Simulation summary

## amorphous gallium-zinc oxide (1:1 Ga:Zn), O atom (bonded to 2 Ga and 1 Zn; 3.50 Å from the defect) at an O vacancy (charge +2; the missing O was bonded to 4 Zn; nearest metals Zn at 1.8 Å, Zn at 2.1 Å, Zn at 2.4 Å, Zn at 2.5 Å and Ga at 3.0 Å)
HSE06 on r2SCAN geometries results
remark: such values missed their lab check; a learned potential made the glass
¹⁷O quadrupole coupling C_Q (eQV_zz/h): 4.69 MHz

## amorphous indium-zinc oxide (1:5 In:Zn), O atom (bonded to 2 In and 2 Zn; 3.48 Å from the defect) at interstitial H (charge -1; as H on metal; nearest metals Zn at 1.7 Å, Zn at 1.7 Å, Zn at 2.1 Å, Zn at 2.6 Å and In at 3.1 Å)
HSE06 on r2SCAN geometries results
remark: such values missed their lab check; a learned potential made the glass; usually not the lowest form at this charge
¹⁷O quadrupole coupling C_Q (eQV_zz/h): 2.77 MHz

## reduced-density amorphous InGaZnO4 (ρ = 5.24 g cm⁻³), O atom (bonded to 1 In and 2 Ga; 3.67 Å from the defect) at interstitial H (charge +1; as a hydroxyl; nearest metals Ga at 2.4 Å, In at 2.6 Å, Zn at 2.7 Å, Ga at 2.9 Å and Zn at 3.4 Å)
HSE06 on r2SCAN geometries results
remark: such values missed their lab check; a learned potential made the glass
¹⁷O quadrupole coupling C_Q (eQV_zz/h): 6.20 MHz

## amorphous 10:1:1 indium-gallium-zinc oxide, O atom (bonded to 4 In; 3.52 Å from the defect) at interstitial H (charge +1; as a hydroxyl; nearest metals Ga at 2.4 Å, In at 2.6 Å, In at 2.8 Å, In at 2.9 Å and Zn at 3.2 Å)
HSE06 on r2SCAN geometries results
remark: such values missed their lab check; a learned potential made the glass; includes a lasting rearrangement of the glass
¹⁷O quadrupole coupling C_Q (eQV_zz/h): 3.57 MHz

## amorphous indium-zinc oxide (1:3 In:Zn), O atom (bonded to 4 Zn at 1.92 to 2.19 Å), pristine structure from quench run 6
LAK on r2SCAN geometries results
remark: such values missed their lab check; a learned potential made the glass
¹⁷O quadrupole coupling C_Q (eQV_zz/h): 3.27 MHz

## amorphous gallium-zinc oxide (2:1 Ga:Zn), O atom (bonded to 3 Ga; 2.97 Å from the defect) at an O vacancy holding two H (charge 0; as two H on metals; the missing O was bonded to 2 Ga and 2 Zn; nearest metals Zn at 1.7 Å, Ga at 2.0 Å, Ga at 2.2 Å, Zn at 2.4 Å and Zn at 3.5 Å)
LAK on r2SCAN geometries results
remark: such values missed their lab check; a learned potential made the glass
¹⁷O quadrupole coupling C_Q (eQV_zz/h): 5.07 MHz

## amorphous indium-zinc oxide (2:1 In:Zn), O atom (bonded to 3 In and 1 Zn; 2.79 Å from the defect) at two interstitial H from a split H2 (charge 0; as one H on metal and a hydroxyl; the metals nearest to either H are Zn at 1.6 Å, Zn at 2.4 Å, In at 2.5 Å, Zn at 2.6 Å and In at 2.7 Å)
HSE06 on r2SCAN geometries results
remark: such values missed their lab check; a learned potential made the glass
¹⁷O quadrupole coupling C_Q (eQV_zz/h): 3.97 MHz

## amorphous form of In2O3, O atom (bonded to 3 In at 2.04 to 2.16 Å), pristine structure from quench run 5
LAK on r2SCAN geometries results
remark: such values missed their lab check; a learned potential made the glass
¹⁷O quadrupole coupling C_Q (eQV_zz/h): 1.74 MHz

## amorphous indium-gallium oxide (3:1 In:Ga), O atom (bonded to 3 In at 2.01 to 2.14 Å) (the higher in coupling of 2 such), pristine structure from quench run 7
r2SCAN with semicore states results
remark: such values missed their lab check; a learned potential made the glass
¹⁷O quadrupole coupling C_Q (eQV_zz/h): 5.19 MHz

## amorphous 4:1:1 indium-gallium-zinc oxide, O atom (bonded to 2 In and 1 Ga; to 3 In and 1 Ga without the defect; 2.63 Å from the defect) at interstitial H (charge -1; as a hydroxyl; nearest metals In at 2.6 Å, In at 2.7 Å, In at 2.8 Å, Zn at 3.2 Å and In at 3.2 Å)
HSE06 on r2SCAN geometries results
remark: such values missed their lab check; a learned potential made the glass; it may ionize in a larger cell; metals trap two of the electrons, and in HSE06 such forms are almost never as stable as charge +1
¹⁷O quadrupole coupling C_Q (eQV_zz/h): 4.39 MHz

## amorphous In-Ga-Zn oxide (In:Ga:Zn = 2:3:1), O atom (bonded to 2 In and 2 Ga; 3.56 Å from the defect) at interstitial H (charge -1; as H on metal; nearest metals Ga at 1.7 Å, In at 1.9 Å, Ga at 2.8 Å, Ga at 3.0 Å and Ga at 3.0 Å)
LAK on r2SCAN geometries results
remark: such values missed their lab check; a learned potential made the glass; usually not the lowest form at this charge
¹⁷O quadrupole coupling C_Q (eQV_zz/h): 3.02 MHz

## amorphous gallium-zinc oxide (1:2 Ga:Zn), O atom (bonded to 1 Ga and 3 Zn at 1.88 to 2.17 Å), pristine structure from quench run 5
r2SCAN with semicore states results
remark: such values missed their lab check; a learned potential made the glass
¹⁷O quadrupole coupling C_Q (eQV_zz/h): 1.88 MHz